Relaxed structures from a DFT study of these cases:
- an O vacancy with added 2 H near the interface of HfO2 on Ge(001)
- an O vacancy near the interface of HfO2 on Ge(001)

They can include metastable forms and reference structures, such as a clean host or a free molecule. Learned potentials proposed many of the starting structures, and made any amorphous part.

A periodic cell (Ge88H6Hf37O85, charge -2), relaxed in r2SCAN:
216
Lattice="11.3521 0 0 0 11.3521 0 -0.0988 -0.4446 27.7928" pbc="T T T"
Ge 11.074 8.761 0.446
Ge 0.331 2.458 0.451
Ge 8.121 5.503 0.542
Ge 5.848 7.942 0.506
Ge 2.646 0.072 0.574
Ge 5.103 3.23 0.646
Ge 3.288 4.983 0.65
Ge 8.765 11.287 0.7
Ge 9.798 7.019 1.667
Ge 7.06 9.783 1.709
Ge 4.187 1.377 1.92
Ge 1.438 4.087 1.932
Ge 4.174 6.893 1.923
Ge 1.291 9.907 1.936
Ge 6.905 4.085 2.048
Ge 10.08 1.412 2.05
Ge 11.27 5.609 3.142
Ge 2.757 8.423 3.243
Ge 8.466 8.417 3.236
Ge 5.646 11.225 3.187
Ge 8.485 2.753 3.347
Ge 2.759 2.674 3.433
Ge 5.611 5.607 3.449
Ge -0.002 11.268 3.482
Ge 1.334 6.987 4.639
Ge 7.059 1.268 4.674
Ge 9.896 4.241 4.697
Ge 4.215 9.846 4.662
Ge 9.848 9.823 4.733
Ge 4.182 4.143 4.782
Ge 7.064 7.059 4.751
Ge 1.394 1.318 4.886
Ge 8.447 -0.095 6.138
Ge 5.658 2.719 6.11
Ge 2.749 5.596 6.111
Ge 8.489 5.645 6.147
Ge 11.306 8.411 6.091
Ge 5.624 8.464 6.135
Ge 11.289 2.8 6.162
Ge 2.848 11.236 6.19
Ge 9.859 1.353 7.547
Ge 7.06 4.179 7.516
Ge 4.174 7.022 7.516
Ge 1.373 9.809 7.537
Ge 4.268 1.335 7.574
Ge 1.372 4.206 7.573
Ge 9.907 7.058 7.569
Ge 7.041 9.878 7.57
Ge 11.304 -0.09 8.918
Ge 5.601 5.594 8.911
Ge 5.65 -0.076 9.007
Ge 2.823 2.773 8.951
Ge 8.474 2.806 8.967
Ge -0.024 5.65 8.963
Ge 2.772 8.406 8.976
Ge 8.506 8.512 8.979
Ge 1.382 1.33 10.299
Ge 7.016 7.072 10.274
Ge 7.086 1.362 10.382
Ge 4.202 4.218 10.407
Ge 9.939 4.234 10.353
Ge 1.343 7.044 10.449
Ge 4.168 9.857 10.369
Ge 9.93 9.905 10.459
Ge -0.009 2.738 11.705
Ge 8.484 5.73 11.658
Ge 5.593 8.418 11.747
Ge 2.678 -0.149 11.762
Ge 8.616 0.125 11.847
Ge 5.616 2.742 11.775
Ge 2.718 5.58 11.857
Ge 0.067 8.555 11.933
Ge 7.227 4.141 13.003
Ge 7.064 9.977 13.002
Ge 4.003 1.4 13.101
Ge 4.128 7.031 13.241
Ge 9.925 7.037 13.222
Ge 1.401 4.039 13.257
Ge 10.251 1.273 13.382
Ge 1.172 10.202 13.507
Ge 5.463 -0.112 14.319
Ge 5.867 5.67 14.267
Ge 9.101 3.291 14.351
Ge 10.832 5.08 14.36
Ge 8.219 8.402 14.453
Ge 3.038 8.876 14.537
O 6.813 7.226 14.673
Ge 2.486 2.366 14.847
O 4.404 10.026 15.198
H 6.237 0.591 15.48
O 4.03 3.318 15.539
H 4.74 2.669 15.646
H 11.194 5.387 15.803
Ge 9.439 0.341 15.886
O 8.438 3.133 16.013
O 5.923 5.27 16.03
O 2.695 8.426 16.216
O 8.021 8.806 16.217
O 3.079 5.633 16.27
H 10.352 1.537 16.632
O 8.536 5.968 16.707
Hf 6.708 7.156 16.803
O 10.234 10.389 16.926
O 0.102 7.807 17.01
O 5.028 7.993 17.276
O 4.342 0.635 17.368
O 5.811 2.987 17.422
Hf 7.537 4.181 17.42
Hf 4.177 4.484 17.416
Hf 1.933 6.838 17.379
Hf 4.149 9.766 17.383
O 2.074 10.631 17.396
O 8.237 0.516 17.505
O 2.49 3.181 17.877
O 0.389 5.568 17.943
O 6.192 10.328 17.891
Hf 6.263 1.074 17.967
Hf 2.493 1.136 18.067
Hf 0.388 9.56 18.054
Hf 8.395 9.768 18.135
Hf 9.945 6.676 18.174
O 5.911 5.574 18.383
O 7.704 7.738 18.53
Hf 9.799 1.567 18.683
O 0.541 1.274 18.757
O 2.948 5.564 18.808
O 8.078 2.707 18.921
O 10.546 3.534 18.934
O 1.93 8.191 18.911
O 9.988 8.621 18.885
O 8.398 5.234 18.964
Hf 1.114 4.092 19.132
O 9.76 -0.303 19.453
O 3.99 9.846 19.458
O 5.775 0.913 19.864
Hf 6.864 6.456 19.906
O 0.938 10.283 19.917
O 2.95 1.027 19.988
O 4.329 3.678 19.974
O 7.584 10.085 20.043
O 10.278 6.183 20.143
Hf 9.227 4.102 20.472
O 5.945 8.138 20.519
Hf 5.646 10.219 20.573
Hf 2.451 9.079 20.702
Hf 0.837 0.814 20.839
O 10.124 1.848 20.82
O 1.304 2.832 20.811
Hf 3.462 5.387 20.81
O 1.367 5.322 20.852
Hf 4.518 2.047 21.026
Hf 9.184 10.259 21.227
O 7.943 5.526 21.337
O 3.377 7.311 21.325
O 5.434 5.759 21.475
O 8.118 3.124 22.038
O 10.537 4.382 22.003
Hf 10.926 6.637 21.969
O 0.849 8.294 22.024
O 9.418 8.405 21.968
O 4.156 9.55 22.009
O 1.956 10.851 22.099
O 10.819 -0.267 22.218
O 5.393 0.306 22.282
O 8.24 0.236 22.429
Hf 5.154 7.731 22.388
Hf 1.077 3.919 22.541
O 3.233 1.765 22.559
O 3.113 4.416 22.568
O 5.398 3.137 22.655
Hf 6.818 4.556 22.725
O 6.783 9.228 22.747
Hf 9.561 1.874 22.8
Hf 3.59 -0.13 23.348
O 0.304 2.028 23.254
O 6.741 6.716 23.408
Hf 0.602 9.786 23.384
O 0.851 5.819 23.459
O 9.564 6.395 23.506
Hf 8.346 8.109 23.76
Hf 6.716 -0.262 23.855
Hf 3.83 3.221 24.045
O 4.556 7.463 24.317
O 2.431 9.726 24.262
O 9.458 3.343 24.446
O 10.334 8.996 24.428
O 1.788 3.641 24.609
O 9.41 0.893 24.656
O 7.277 4.608 24.692
O 4.96 10.414 24.667
O 6.825 1.525 24.879
O 7.989 9.857 24.941
O 3.018 1.348 24.953
O 4.73 4.727 25.004
O 0.336 -0.217 25.059
Hf 1.039 1.693 25.167
Hf 9.27 5.316 25.157
Hf 6 6.264 25.324
Hf 1.44 5.683 25.418
O 8.085 6.977 25.553
Hf 3.618 8.799 25.6
Hf 9.781 10.535 25.613
Hf 8.383 2.26 25.783
O 2.178 7.455 25.829
O 10.985 5.642 26.111
O 11.025 2.352 26.599
O 5.218 7.815 26.655
O 2.486 4.782 26.891
H 0.273 7.953 26.915
O 8.549 0.502 27.019
H 5.489 2.4 27.029
O 8.565 4.066 26.959
O 3.322 9.97 27.2
O 1.495 0.877 27.54
O 6.631 6.012 27.609
O 9.875 9.71 27.599

A periodic cell (Ge88H6Hf37O85, charge +2), relaxed in r2SCAN:
216
Lattice="11.3521 0 0 0 11.3521 0 -0.0988 -0.4446 27.7928" pbc="T T T"
Ge 0.296 2.435 0.468
Ge 8.129 5.504 0.541
Ge 5.846 7.934 0.527
Ge 11.074 8.743 0.456
Ge 2.618 0.076 0.599
Ge 5.094 3.204 0.636
Ge 3.279 4.963 0.625
Ge 8.766 11.261 0.696
Ge 9.797 7.003 1.681
Ge 7.057 9.768 1.722
Ge 4.177 1.367 1.929
Ge 1.425 4.076 1.917
Ge 4.163 6.863 1.921
Ge 6.902 4.063 2.031
Ge 1.283 9.887 1.954
Ge 10.06 1.373 2.074
Ge 11.263 5.582 3.145
Ge 2.749 8.391 3.246
Ge 8.457 8.39 3.242
Ge 5.632 11.203 3.186
Ge 2.743 2.662 3.426
Ge 8.464 2.723 3.351
Ge 5.6 5.57 3.443
Ge 11.335 11.23 3.506
Ge 1.33 6.949 4.644
Ge 7.04 1.231 4.681
Ge 9.89 4.202 4.696
Ge 7.055 7.02 4.746
Ge 4.211 9.812 4.662
Ge 4.171 4.111 4.786
Ge 9.836 9.771 4.753
Ge 1.391 1.294 4.883
Ge 5.635 2.674 6.112
Ge 2.739 5.557 6.116
Ge 8.477 5.6 6.139
Ge 11.291 8.346 6.107
Ge 5.617 8.422 6.131
Ge 8.429 11.208 6.141
Ge 11.288 2.765 6.163
Ge 2.841 11.204 6.181
Ge 9.86 1.299 7.525
Ge 7.047 4.131 7.5
Ge 4.171 6.979 7.509
Ge 1.362 9.77 7.512
Ge 4.251 1.29 7.588
Ge 1.365 4.168 7.588
Ge 9.898 6.977 7.59
Ge 7.034 9.817 7.582
Ge 8.476 2.749 8.925
Ge 5.606 5.552 8.897
Ge 2.757 8.371 8.942
Ge 11.29 11.198 8.906
Ge 5.639 -0.133 9.012
Ge 2.816 2.737 8.966
Ge 11.299 5.556 9.016
Ge 8.498 8.434 8.985
Ge 1.357 1.27 10.284
Ge 7.111 1.31 10.34
Ge 7.039 6.973 10.286
Ge 9.884 4.115 10.404
Ge 4.221 4.178 10.398
Ge 1.329 7.023 10.417
Ge 4.164 9.775 10.354
Ge 9.929 9.838 10.453
Ge 2.688 -0.172 11.722
Ge 5.728 2.744 11.727
Ge 8.464 5.624 11.728
Ge 5.622 8.359 11.704
Ge 8.553 -0.008 11.829
Ge 11.292 2.582 11.759
Ge 2.768 5.624 11.805
Ge -0.029 8.419 11.945
Ge 4.238 1.216 12.97
Ge 7.054 9.86 13.016
Ge 7.215 4.088 13.144
Ge 1.194 4.191 13.09
Ge 4.255 6.986 13.22
Ge 9.847 6.962 13.295
Ge 9.973 1.271 13.425
Ge 1.375 9.891 13.38
Ge 3.047 2.978 14.066
Ge 5.552 -0.208 14.393
Ge 5.662 5.389 14.408
Ge 10.763 5.066 14.501
Ge 8.135 8.285 14.484
Ge 9.066 3.255 14.551
Ge 3.179 8.743 14.57
O 4.268 4.029 14.681
O 6.728 7.173 14.725
Ge 0.144 0.021 14.967
O 4.397 10.007 15.214
H 1.179 1.137 15.351
H 6.284 0.584 15.487
H 3.263 5.305 15.499
H -0.026 5.313 15.891
O 5.908 5.256 16.187
O 2.707 8.344 16.192
O 8.065 8.802 16.203
O 8.677 3.037 16.268
O 3.078 5.524 16.421
O 10.84 10.762 16.491
O 8.537 5.943 16.688
Hf 6.674 7.164 16.835
O 0.153 7.883 17.018
O 4.989 7.982 17.318
O 4.369 0.669 17.39
O 2.173 10.626 17.409
O 5.814 3.007 17.462
Hf 7.585 4.212 17.485
Hf 1.898 6.947 17.483
Hf 4.184 9.797 17.471
O 8.254 0.545 17.586
O 2.568 3.155 17.822
Hf 4.309 4.414 17.768
O 6.206 10.354 17.758
O 0.396 5.602 17.938
Hf 6.307 1.095 18.012
Hf 0.351 9.712 18.076
Hf 8.282 9.869 18.078
Hf 2.537 1.12 18.159
Hf 9.934 6.729 18.153
O 5.919 5.588 18.514
O 7.666 7.769 18.528
O 9.923 8.707 18.644
O 0.546 1.403 18.674
Hf 9.782 1.587 18.672
O 2.945 5.608 18.845
O 10.519 3.577 18.945
O 1.916 8.299 18.939
O 8.06 2.754 18.99
O 8.411 5.292 18.983
Hf 1.1 4.065 19.099
O 9.925 10.973 19.241
O 4.075 9.9 19.528
O 5.781 0.922 19.901
O 4.331 3.722 19.895
O 1.025 10.428 19.901
Hf 6.893 6.538 19.977
O 7.605 10.196 20
O 2.971 1.075 20.059
O 10.271 6.366 20.109
Hf 9.175 4.112 20.483
O 5.971 8.199 20.574
Hf 5.707 10.269 20.742
O 10.068 1.748 20.766
O 1.292 2.877 20.79
O 1.331 5.351 20.824
Hf 3.43 5.456 20.849
Hf 2.479 9.174 20.753
Hf 0.869 0.877 20.921
Hf 4.549 2.089 21.069
Hf 9.257 10.342 21.146
O 3.362 7.368 21.332
O 7.954 5.55 21.367
O 5.416 5.798 21.495
Hf 10.943 6.689 21.941
O 9.382 8.516 21.916
O 8.099 3.136 22.042
O 10.518 4.408 21.952
O 0.85 8.353 21.993
O 4.141 9.593 22.076
O 1.967 10.894 22.139
O 10.847 -0.259 22.212
O 5.388 0.382 22.337
O 8.249 0.233 22.409
Hf 5.134 7.768 22.432
Hf 1.047 3.963 22.534
O 3.235 1.806 22.571
O 3.091 4.435 22.55
O 5.381 3.183 22.654
Hf 6.804 4.594 22.749
O 6.721 9.312 22.735
Hf 9.533 1.878 22.807
O 0.304 2.03 23.177
Hf 3.589 -0.081 23.422
O 0.848 5.853 23.442
O 6.747 6.78 23.401
Hf 0.612 9.802 23.413
O 9.573 6.465 23.466
Hf 8.344 8.168 23.726
Hf 6.728 -0.203 23.909
Hf 3.799 3.268 24.061
O 4.561 7.498 24.347
O 2.443 9.744 24.287
O 9.493 3.368 24.433
O 10.338 9.011 24.416
O 9.452 0.903 24.643
O 1.745 3.665 24.583
O 7.302 4.669 24.684
O 4.975 10.484 24.716
O 6.9 1.584 24.899
O 7.998 9.886 24.93
O 2.972 1.389 24.968
O 4.754 4.771 24.953
O 0.347 -0.202 25.059
Hf 0.989 1.722 25.149
Hf 9.281 5.372 25.124
Hf 6.025 6.311 25.336
Hf 1.436 5.71 25.416
O 8.101 7.029 25.53
Hf 3.612 8.814 25.643
Hf 9.793 10.537 25.623
Hf 8.475 2.284 25.819
O 2.175 7.472 25.852
O 10.986 5.667 26.104
O 10.965 2.322 26.613
O 5.219 7.83 26.681
O 8.587 4.103 26.944
O 2.503 4.758 26.851
H 0.284 7.934 26.933
O 8.577 0.486 27.02
H 5.473 2.359 27.023
O 3.305 9.982 27.23
O 1.456 0.866 27.56
O 6.652 6.029 27.608
O 9.877 9.687 27.604

A periodic cell (Ge88H6Hf37O85, charge +4), relaxed in r2SCAN:
216
Lattice="11.3521 0 0 0 11.3521 0 -0.0988 -0.4446 27.7928" pbc="T T T"
Ge 10.98 8.868 0.428
Ge 0.425 2.505 0.478
Ge 5.794 7.982 0.544
Ge 2.64 0.065 0.628
Ge 3.318 5.054 0.557
Ge 8.077 5.558 0.604
Ge 8.645 0.078 0.73
Ge 5.119 3.273 0.681
Ge 9.762 7.088 1.682
Ge 7.018 9.835 1.736
Ge 4.178 1.414 1.937
Ge 1.485 4.168 1.916
Ge 10.067 1.492 2.03
Ge 4.134 6.918 1.954
Ge 1.243 9.928 1.953
Ge 6.886 4.132 2.116
Ge 11.26 5.651 3.127
Ge 5.616 11.259 3.216
Ge 2.708 8.441 3.262
Ge 8.434 8.469 3.255
Ge 2.776 2.75 3.439
Ge 8.48 2.79 3.377
Ge 11.312 -0.031 3.475
Ge 5.575 5.649 3.49
Ge 7.048 1.288 4.694
Ge 9.896 4.275 4.708
Ge 1.31 6.998 4.664
Ge 9.837 9.848 4.746
Ge 4.181 9.871 4.672
Ge 4.183 4.178 4.836
Ge 7.048 7.095 4.769
Ge 1.382 1.365 4.868
Ge 5.658 2.735 6.139
Ge 2.716 5.611 6.145
Ge 11.276 8.415 6.114
Ge 5.595 8.489 6.149
Ge 2.818 -0.086 6.189
Ge 8.435 -0.081 6.154
Ge 11.284 2.83 6.176
Ge 8.473 5.669 6.154
Ge 9.858 1.356 7.546
Ge 7.07 4.188 7.536
Ge 4.164 7.036 7.526
Ge 1.349 9.821 7.534
Ge 4.247 1.351 7.58
Ge 1.361 4.21 7.615
Ge 9.898 7.034 7.601
Ge 7.048 9.864 7.58
Ge 11.281 -0.09 8.931
Ge 5.587 5.597 8.915
Ge 5.656 -0.053 8.998
Ge 2.815 2.772 8.989
Ge 8.49 2.808 8.985
Ge 11.294 5.61 9.033
Ge 2.739 8.418 8.98
Ge 8.494 8.482 9.006
Ge 1.383 1.297 10.316
Ge 7.045 6.994 10.288
Ge 4.212 9.844 10.312
Ge 7.111 1.348 10.374
Ge 4.221 4.202 10.422
Ge 9.948 4.153 10.462
Ge 1.33 7.025 10.46
Ge 9.93 9.881 10.46
Ge 8.444 5.625 11.745
Ge 5.608 8.408 11.68
Ge 2.739 -0.121 11.759
Ge 0.002 2.6 11.848
Ge 5.673 2.764 11.811
Ge 8.569 0.052 11.863
Ge 2.742 5.583 11.866
Ge 0.011 8.49 11.948
Ge 6.974 9.964 12.982
Ge 4.177 1.32 13.051
Ge 7.218 4.058 13.201
Ge 9.858 7.019 13.219
Ge 4.159 7.069 13.153
Ge 1.259 4.164 13.288
Ge 1.388 9.989 13.396
Ge 10.071 1.244 13.469
Ge 5.787 5.678 14.246
Ge 8.136 8.373 14.387
Ge 5.468 -0.145 14.452
Ge 10.698 5.132 14.485
Ge 9.118 3.214 14.585
Ge 3.152 8.769 14.616
O 6.853 7.122 14.689
Ge 0.617 0.429 14.961
O 4.418 9.98 15.293
H 6.32 0.558 15.519
Ge 2.372 3.672 15.595
O 4.122 3.111 15.694
H 11.219 5.405 15.886
O 5.65 5.417 16.011
H 10.289 10.274 15.992
H 4.259 2.199 16.058
O 2.89 5.278 16.144
O 8.041 8.75 16.149
O 8.9 2.929 16.325
O 2.86 8.201 16.258
O 11.107 10.674 16.309
O 8.626 5.848 16.751
Hf 6.831 6.981 16.813
O 0.246 7.722 17.018
O 6.205 3.066 17.317
O 2.281 10.582 17.331
O 4.383 1.047 17.384
O 2.147 3.091 17.4
Hf 2.003 6.692 17.437
O 5.257 7.951 17.437
Hf 4.587 4.401 17.531
Hf 4.261 9.609 17.535
O 6.122 10.468 17.634
O 8.35 0.395 17.718
Hf 7.983 4.099 17.672
O 0.441 5.467 17.989
Hf 0.622 9.489 17.983
Hf 8.076 9.725 18.021
Hf 2.508 1.064 18.052
Hf 6.369 1.167 18.058
Hf 10.029 6.869 18.22
O 9.964 9.053 18.259
O 6.268 5.447 18.367
O 0.458 1.416 18.625
O 3.498 5.8 18.574
O 7.843 7.674 18.554
Hf 9.705 1.464 18.841
O 10.236 3.488 18.826
O 2.067 8.182 18.856
Hf 0.83 3.733 19.003
O 7.941 2.591 19.163
O 8.679 5.338 19.21
O 4.316 3.558 19.559
O 4.121 9.828 19.567
O 10.122 -0.205 19.843
O 1.092 10.272 19.795
O 5.757 0.825 19.894
O 2.882 1.025 19.939
Hf 6.968 6.449 20.019
O 7.595 10.113 19.962
O 10.591 7.022 20.057
O 1.537 5.044 20.426
Hf 3.502 5.352 20.59
O 6.024 8.108 20.612
Hf 9.093 3.938 20.688
Hf 0.637 0.666 20.821
O 1.101 2.665 20.773
Hf 2.454 9.051 20.794
Hf 5.716 10.203 20.841
Hf 4.463 2.018 20.929
O 9.969 1.979 20.93
O 3.31 7.225 21.303
Hf 9.073 10.275 21.327
O 5.43 5.718 21.406
O 7.916 5.463 21.488
O 10.623 4.694 21.662
Hf 10.837 6.822 22.031
O 0.83 8.423 22.14
O 9.329 8.433 22.073
O 4.057 9.473 22.11
O 1.851 10.874 22.121
O 5.309 0.304 22.321
O 8.128 3.142 22.345
O 3.14 4.262 22.278
O 10.684 -0.177 22.373
O 8.069 0.26 22.352
O 5.408 3.096 22.397
Hf 1.11 3.969 22.381
Hf 5.067 7.646 22.416
O 3.217 1.744 22.495
O 6.711 9.319 22.717
Hf 6.677 4.551 22.869
Hf 9.523 1.799 22.983
O 0.203 2.232 23.285
O 0.916 5.864 23.281
Hf 3.513 -0.096 23.397
O 6.714 6.718 23.456
Hf 0.516 9.889 23.538
O 9.552 6.41 23.603
Hf 6.674 -0.155 23.95
Hf 3.871 3.156 23.904
Hf 8.278 8.112 23.863
O 4.546 7.514 24.356
O 1.908 3.73 24.454
O 4.913 4.792 24.468
O 10.227 9.101 24.523
O 2.291 9.95 24.456
O 8.712 0.851 24.639
O 9.447 3.241 24.625
O 4.898 10.431 24.688
O 6.306 1.734 24.813
O 7.298 4.483 24.849
O 3.006 1.404 24.911
O 0.003 0.08 25.038
O 7.811 9.8 25.022
Hf 1.045 1.859 25.161
Hf 9.309 5.278 25.252
Hf 1.516 5.751 25.297
Hf 5.983 6.297 25.385
O 8.03 6.925 25.603
Hf 3.607 8.883 25.633
Hf 7.905 2.477 25.726
O 2.111 7.561 25.689
Hf 9.552 10.653 25.673
O 11.084 5.637 26.033
O -0.022 2.644 26.654
O 2.78 4.943 26.704
O 5.151 7.805 26.682
H 0.129 8.048 26.873
O 8.343 0.645 27.048
O 8.547 4.108 27.042
H 5.575 2.467 27.068
O 3.362 9.931 27.307
O 1.474 0.819 27.564
O 6.562 6.027 27.646
O 9.756 9.832 27.613

A periodic cell (Ge88H6Hf37O85, charge +4), relaxed in r2SCAN:
216
Lattice="11.3521 0 0 0 11.3521 0 -0.0988 -0.4446 27.7928" pbc="T T T"
Ge 10.976 8.845 0.423
Ge 0.369 2.498 0.471
Ge 5.781 7.981 0.547
Ge 2.616 0.079 0.614
Ge 3.27 5.036 0.607
Ge 8.066 5.551 0.583
Ge 8.651 0.058 0.688
Ge 5.073 3.257 0.667
Ge 9.745 7.071 1.679
Ge 7.006 9.833 1.723
Ge 4.147 1.408 1.947
Ge 1.438 4.138 1.939
Ge 1.231 9.919 1.94
Ge 10.038 1.466 2.033
Ge 4.12 6.907 1.958
Ge 6.859 4.114 2.084
Ge 11.225 5.631 3.138
Ge 8.409 8.452 3.247
Ge 5.59 11.244 3.209
Ge 2.686 8.426 3.259
Ge 8.442 2.77 3.366
Ge 2.732 2.718 3.454
Ge 5.556 5.623 3.482
Ge 11.285 11.292 3.472
Ge 7.014 1.271 4.692
Ge 9.858 4.25 4.707
Ge 1.283 6.981 4.662
Ge 9.808 9.823 4.749
Ge 4.157 9.851 4.669
Ge 4.152 4.157 4.833
Ge 7.021 7.073 4.763
Ge 1.343 1.332 4.878
Ge 5.617 2.708 6.141
Ge 2.684 5.588 6.146
Ge 11.246 8.388 6.119
Ge 5.565 8.465 6.145
Ge 11.245 2.803 6.177
Ge 8.439 5.643 6.154
Ge 2.785 11.234 6.191
Ge 8.397 11.248 6.154
Ge 9.822 1.327 7.548
Ge 7.035 4.162 7.534
Ge 4.131 7.016 7.525
Ge 1.317 9.791 7.543
Ge 4.204 1.321 7.583
Ge 1.327 4.18 7.614
Ge 9.867 7.002 7.604
Ge 7.007 9.841 7.586
Ge 11.244 -0.119 8.934
Ge 5.548 5.571 8.907
Ge 5.597 -0.088 9.008
Ge 2.769 2.734 8.997
Ge 8.451 2.776 8.984
Ge 11.26 5.572 9.039
Ge 2.707 8.389 8.991
Ge 8.464 8.459 9.001
Ge 1.338 1.258 10.336
Ge 7.012 6.966 10.271
Ge 7.062 1.316 10.364
Ge 4.185 4.169 10.411
Ge 4.154 9.819 10.353
Ge 9.916 4.105 10.469
Ge 1.294 6.993 10.464
Ge 9.901 9.848 10.466
Ge 8.408 5.593 11.721
Ge 5.585 8.373 11.679
Ge 2.648 -0.163 11.82
Ge 8.521 0.024 11.845
Ge 5.631 2.738 11.8
Ge -0.043 2.544 11.882
Ge 2.706 5.535 11.862
Ge -0.009 8.465 11.958
Ge 4.118 1.31 13.042
Ge 6.962 9.919 12.978
Ge 4.147 7.008 13.134
Ge 7.18 4.04 13.179
Ge 9.831 6.973 13.186
Ge 1.212 4.132 13.297
Ge 9.982 1.196 13.494
Ge 1.278 9.972 13.499
Ge 5.774 5.644 14.269
Ge 5.447 -0.157 14.397
Ge 8.154 8.34 14.373
Ge 10.652 5.103 14.486
Ge 9.059 3.196 14.578
Ge 3.13 8.705 14.567
O 6.819 7.122 14.679
Ge 0.332 0.354 15.191
O 4.388 9.964 15.24
H 6.285 0.549 15.481
O 4.133 3.122 15.634
Ge 2.37 3.647 15.659
H 4.286 2.207 15.939
H 11.186 5.416 15.873
O 5.698 5.337 16.035
O 8.125 8.684 16.14
O 2.876 5.262 16.207
O 2.887 8.149 16.217
H 2.275 10.664 16.191
O 8.795 2.905 16.318
O 10.966 10.776 16.597
O 8.603 5.811 16.719
Hf 6.835 6.975 16.796
O 0.188 7.803 17.052
O 2.3 10.494 17.147
O 4.395 0.77 17.41
O 6.053 2.997 17.405
O 5.234 7.915 17.398
Hf 1.973 6.802 17.47
Hf 4.388 9.631 17.469
O 2.435 3.071 17.566
Hf 7.819 4.09 17.618
Hf 4.489 4.413 17.583
O 6.258 10.385 17.576
O 8.396 0.407 17.728
Hf 8.207 9.733 17.939
Hf 6.407 1.107 18.027
O 0.476 5.472 17.95
Hf 0.366 9.607 18.057
Hf 2.564 0.967 18.227
Hf 10.028 6.753 18.207
O 6.196 5.465 18.374
O 7.804 7.668 18.508
O 0.578 1.585 18.611
O 3.406 5.823 18.632
O 9.931 8.863 18.59
Hf 9.816 1.515 18.751
O 10.371 3.532 18.889
O 1.925 8.255 18.921
Hf 0.962 3.785 19.037
O 8.034 2.615 19.073
O 8.602 5.272 19.118
O 4.192 9.877 19.485
O 1.493 10.65 19.515
O 10.381 -0.263 19.662
O 4.389 3.675 19.686
O 5.852 0.86 19.881
O 7.679 10.151 19.899
O 3.06 1.211 20.036
Hf 6.97 6.472 19.983
O 10.511 6.736 20.079
O 1.537 5.096 20.52
Hf 9.166 3.975 20.617
O 6.064 8.156 20.572
Hf 3.518 5.411 20.663
Hf 2.517 9.142 20.729
Hf 0.715 0.753 20.815
O 9.991 1.897 20.836
O 1.143 2.716 20.827
Hf 5.801 10.239 20.802
Hf 4.63 2.097 21.005
Hf 9.208 10.273 21.193
O 3.37 7.324 21.275
O 7.998 5.515 21.427
O 5.475 5.775 21.422
O 10.616 4.615 21.792
Hf 10.861 6.803 22.015
O 0.817 8.488 21.973
O 9.354 8.461 22.003
O 4.126 9.562 22.044
O 1.91 10.901 22.048
O 8.14 3.128 22.215
O 10.76 -0.164 22.291
O 8.162 0.185 22.304
O 5.407 0.357 22.305
Hf 1.125 3.996 22.442
O 3.163 4.371 22.39
Hf 5.126 7.719 22.404
O 3.32 1.806 22.523
O 5.445 3.204 22.535
O 6.707 9.306 22.716
Hf 6.798 4.614 22.818
Hf 9.545 1.807 22.91
O 0.226 2.195 23.279
O 0.932 5.922 23.299
Hf 3.579 -0.055 23.367
O 6.733 6.73 23.444
Hf 0.562 9.895 23.468
O 9.553 6.431 23.564
Hf 8.305 8.132 23.819
Hf 6.738 -0.153 23.924
Hf 3.87 3.231 23.984
O 4.578 7.56 24.332
O 2.352 9.933 24.354
O 9.438 3.275 24.541
O 1.864 3.743 24.498
O 10.277 9.098 24.451
O 8.826 0.847 24.59
O 4.943 10.474 24.66
O 6.411 1.7 24.827
O 7.296 4.524 24.79
O 4.803 4.818 24.772
O 3.006 1.423 24.918
O 0.082 0.03 25
O 7.867 9.806 24.996
Hf 1.043 1.845 25.17
Hf 9.3 5.313 25.228
Hf 1.51 5.778 25.329
Hf 5.981 6.328 25.388
O 8.064 6.959 25.582
Hf 3.623 8.908 25.613
Hf 9.62 10.635 25.636
Hf 7.997 2.453 25.711
O 2.14 7.584 25.701
O 11.061 5.676 26.025
O 11.215 2.571 26.634
O 5.143 7.83 26.686
O 2.611 4.931 26.801
H 0.129 8.022 26.872
O 8.398 0.634 27.003
O 8.536 4.119 27.003
H 5.499 2.427 27.056
O 3.336 9.988 27.256
O 1.452 0.843 27.555
O 6.569 6.049 27.631
O 9.77 9.815 27.586
